Computed values

C9H24Ga2N2 in P2/c was studied in r²SCAN+rVV10, where its theoretical band gap equals 5.17 eV.
Within r2SCAN, the barium technetium oxide BaTc2O8 in C2/m is found to have a mean Ba Bader volume of 24.4 Å³, a mean Tc Bader volume of 10.9 Å³ and a mean O Bader volume of 16.7 Å³.
inverse spinel nickel cobalt oxide in P4_122 was studied in HSE06, where its theoretical band gap equals 0.00 eV.
Na2Mg2(C2O4)3·2H2O in P2_1/c was studied in r²SCAN+rVV10 shifted to the HSE06 gap, where its photon energy at which the direct absorption coefficient reaches 1 μm⁻¹ equals 5.63 eV, its theoretical absorption onset relative to the band gap equals 0.13 eV, its photon energy at which the direct absorption coefficient reaches 10 μm⁻¹ equals 6.66 eV, its α_direct at λ = 589 nm equals 0.00 per μm and its ideal solar cell efficiency for a 0.5 μm thick absorber with direct absorption only equals 0.0 %.